Calculated properties

[HSE06] interstitial O2 in low-density a-InGaZnO4 (5.24 g/cm³), site by a void, relaxed structure for q = 0: triplet O2, zero metal coordination on each O (remark: a learned potential made the glass; not checked against measurements, and a related check on crystals missed; one site in one model): effective U parameter (correlation energy) = -0.10 eV
[HSE06] missing O atom near the interface of SiO2 with 4H-SiC(11-20), 2-coordinated site (all Si) in amorphous SiO2, 2.0 Å away from interface 1 (remark: one site in one model; the carrier is trapped on other atoms nearby; this method missed its lab check): U_eff (q = 0) = 3.36 eV
[HSE06] near-interface V_N, Si3N4 on the polar faces of Al0.25Ga0.75N, 1.8 Å deep in a-Si3N4 on N-face Al0.25Ga0.75N (000-1), interface 2, 3 Si neighbours (remark: one site in one model; this method missed its lab check): U_eff (q = +2) = 0.68 eV
[r2SCAN] interstitial O in amorphous In-Zn-O with an In/Zn atomic ratio of 1/1, at a site where it rests at charge 0 as a peroxide ion, with O bonded to Zn at 1.97 Å, In at 2.33 Å, In at 2.40 Å, and O bonded to In at 2.17 Å, Zn at 2.35 Å, In at 2.38 Å (remark: a learned potential made the glass; not checked against measurements, and a related check on crystals missed; a single hole may be bound too weakly; one site in one model): effective U parameter (correlation energy) = -0.13 eV